First-principles data

PBEsol gives the neutral Ge_i defect in RbCsGe2Br6 (space group Pm, no. 6) (30-atom cell, from the pure elements) an E_f of 1.33 eV.
revPBE gives the neutral Pd_i defect in CdPd2La2 (space group P4/mbm, no. 127) (30-atom cell, from the pure elements) (remark: doubtful: it includes the strain energy of another functional's geometry) an E_f of 0.54 eV.
PW91 gives the neutral C_Si defect (site 4 of 6) in Si2GeC (space group P1, no. 1) (36-atom cell, from the pure elements) (remark: doubtful: it includes the strain energy of another functional's geometry) an E_f of 2.71 eV.
rev-vdW-DF2 predicts that the neutral V_Zn defect (site 3 of 3) in Zn3GeO4 (space group R3m, no. 160) (32-atom cell, from the pure elements) (remark: doubtful: the cells may differ in a second way, such as a distortion that only some of them made, so their differences needn't come from the stated change) has an E_f of 0.61 eV.
PET-OMat-S (machine-learned potential) predicts that the neutral Zr_Hf defect in Zr2HfS6 (space group P-3m1, no. 164) (36-atom cell, from the pure elements) has an E_f of -0.14 eV.
PBE predicts that a neutral Cs-on-Rb antisite in Cs3RbCl4 (space group Cmmm) (32-atom cell, from the pure elements) has an E_f of -0.08 eV.
PET-OMat-S (machine-learned potential) gives the neutral V_Al defect (next to 8 Al and 4 Ti) in Al2Ti (space group Cmcm, no. 63) (36-atom cell, Ti-rich) an E_f of 1.70 eV.
r²SCAN+rVV10 gives the neutral Ar_i defect in beta-BiKS2 (28-atom cell, from the pure elements) (remark: doubtful: it includes the strain energy of another functional's geometry) an E_f of 2.09 eV.
MACE-MPA-0 (machine-learned potential) predicts that the neutral V_Sn defect in Sn3TiS8 (space group R-3m, no. 166) (24-atom cell, from the pure elements) has an E_f of 2.38 eV.
vdW-DF predicts that the neutral V_Ba defect in Mg4BaSi3 (space group P4/mmm, no. 123) (32-atom cell, from the pure elements) (remark: doubtful: it includes the strain energy of another functional's geometry) has an E_f of 2.75 eV.
r2SCAN predicts that the neutral V_La defect in LaZnKH6 (space group P3m1, no. 156) (54-atom cell, from the pure elements) has an E_f of 6.93 eV.
r2SCAN predicts that the neutral Sn_i defect in SnSi3 (space group R-3m, no. 166) (32-atom cell, Sn-rich) has an E_f of 3.67 eV.
rVV10 predicts that a neutral O interstitial in TaMoSe3Te (space group P3m1) (24-atom cell, from the pure elements) has an E_f of -1.65 eV.
r2SCAN gives the neutral V_Si defect (next to 2 Ge and 2 Si) in GeSi5 (space group Imm2, no. 44) (30-atom cell, Si-rich) (remark: doubtful: it includes the strain energy of another functional's geometry) an E_f of 3.72 eV.
rev-vdW-DF2 gives a neutral Ge interstitial in Sc2Ge2Te5 (space group P-3m1) (36-atom cell, from the pure elements) an E_f of 1.09 eV.
LDA predicts that the neutral Ta_W defect in TaWS4 (space group P-6m2, no. 187) (24-atom cell, from the pure elements) (remark: doubtful: it includes the strain energy of another functional's geometry) has an E_f of -0.80 eV.
PBE+D3(BJ) predicts that the neutral V_Br defect in TiZrBr3Cl3 (space group P31m, no. 157) (24-atom cell, from the pure elements) has an E_f of 3.53 eV.
LDA predicts that a neutral Mo-on-W antisite (site 1 of 2) in W2MoS4Se2 (space group P3m1) (36-atom cell, from the pure elements) (remark: doubtful: it includes the strain energy of another functional's geometry) has an E_f of -0.32 eV.
rSCAN gives the neutral V_Ca defect in Ca3PCl3 perovskite (28-atom cell, from the pure elements) (remark: doubtful: it includes the strain energy of another functional's geometry) an E_f of 5.77 eV.
optB88-vdW gives a neutral Se vacancy (next to 3 Nb) in NbWSe4 (space group P-6m2) (24-atom cell, from the pure elements) (remark: doubtful: it includes the strain energy of another functional's geometry) an E_f of 2.27 eV.
PBE predicts that the neutral V_O defect (site 8 of 8) in SiO2 (space group P1, no. 1) (24-atom cell, O-rich) has an E_f of 5.45 eV.
SevenNet-0 (machine-learned potential) gives the neutral V_Zr defect (8-fold site) in TiZr3O8 (space group I-42m, no. 121) (24-atom cell, from the pure elements) an E_f of 15.60 eV.
MACE-MPA-0 (machine-learned potential) predicts that the neutral S_Se defect (site 2 of 2) in a sheet of Mo3S4Se2 (27-atom cell, from the pure elements) has an E_f of -0.29 eV.
PBEsol predicts that the neutral S_In defect (4-fold site) in In2CS (space group P3m1, no. 156) (36-atom cell, from the pure elements) has an E_f of 0.97 eV.